DFT results

Calculations on an O atom (bonded to 3 In and 1 Ga at 2.05 to 2.45 Å) in a-InGaZnO$_4$ cooled at a rate of 3 × 10¹² K/s (quenched sample no. 8, free of defects) with HSE06 on r2SCAN geometries (remark: such values missed their lab check; a learned potential made the glass) yield a quadrupole coupling C_Q of ¹⁷O of 1.95 MHz.